Simulation summary

Q: What does PBE give for a (1 0 0)-oriented surface of LaIrGe3 in I4mm (4.5 Å slab)?
A: The work function Φ is 4.21 eV.

Task: estimate the PBEsol result for a (0 1 0)-oriented surface of Pd3P in Pnma (3.7 Å slab).
Answer: work function Φ 4.67 eV

Q: What does r²SCAN give for the (001) surface of MnP-type NiSi in Pnma (5.5 Å film)?
A: The work function Φ is 4.30 eV.
In experiments on NiSi (Pnma), the work function is 4.82 eV.

Task: estimate the PBE result for the (10-10) surface of ZrTaC2 in R-3m (3.7 Å film).
Answer: work function Φ 3.16 eV